r²SCANh predicts that WAs14O24 (P1, #1) has a calculated smallest direct gap of 4.67 eV, a calculated fundamental gap including spin–orbit effects of 4.61 eV, a calculated density of 4.01 g/cm3 and a decomposition energy ΔEd (compound minus competing phases) of 96 meV/atom.